compound & space group & case & theory & result \\
\hline
LiMgAs & F-43m & +1.5% uniaxial strain along [001] & PBE & ΔE vs. the undeformed cell 1.108 meV/atom; uniaxial stress (tension positive) 1.250 GPa \\
GeBiSbSe$_{4}$ & - & sheet, -1.2% biaxial strain in its plane & PET-OMat-S (machine-learned potential) & ΔE vs. the undeformed cell 1.537 meV/atom; mean in-plane 2D stress (positive = tensile) -1.012 N/m \\
cubic ordered Ta$_{0.5}$Nb$_{0.5}$Cr$_{2}$ & F-43m, No. 216 & +2% biaxial strain in the (001) plane & SevenNet-l3i5 (machine-learned potential) & ΔE vs. the undeformed cell 7.397 meV/atom; half-trace of the in-plane stress tensor (compression negative) 4.196 GPa \\
monoclinic ordered In$_{0.75}$Ga$_{0.125}$Al$_{0.125}$N & Pm, No. 6 & -1.5% biaxial strain in the (001) plane, other dimensions held & SevenNet-l3i5+D3(BJ) (machine-learned potential) & ΔE vs. the undeformed cell 6.897 meV/atom; half-trace of the in-plane stress tensor (compression negative) -5.223 GPa \\
trigonal PtNi$_{3}$Cu$_{2}$Al$_{4}$ & P3m1, No. 156 & -0.5% biaxial strain in the (10-10) plane & PET-OMat-S (machine-learned potential) & ΔE vs. the undeformed cell 0.449 meV/atom; half-trace of the in-plane stress tensor (compression negative) -1.020 GPa \\
orthorhombic In$_{3}$P$_{2}$As & Pmm2, No. 25 & +2% biaxial strain in the (001) plane, other dimensions held & PET-OMat-S+D3(BJ) (machine-learned potential) & ΔE vs. the undeformed cell 8.408 meV/atom; half-trace of the in-plane stress tensor (compression negative) 2.420 GPa \\
monoclinic ordered Sc$_{0.75}$In$_{0.25}$N & C2/m, No. 12 & -0.75% uniaxial strain along [001] & PET-OMat-S (machine-learned potential) & ΔE vs. the undeformed cell 0.690 meV/atom; uniaxial stress (tension positive) -2.439 GPa \\
monoclinic ordered Ta$_{0.25}$Nb$_{0.75}$As$_{0.5}$P$_{0.5}$ & Cm, No. 8 & -2.4% uniaxial strain along [010] & PET-OMat-S (machine-learned potential) & ΔE vs. the undeformed cell 6.269 meV/atom; uniaxial stress (tension positive) -4.985 GPa \\